crystal, symmetry, method, theoretical band gap by HISS [eV], theoretical excess of the least direct gap over the band gap by HISS [eV]
SrCa3O4, Pm-3m, HISS, 5.88, 0.00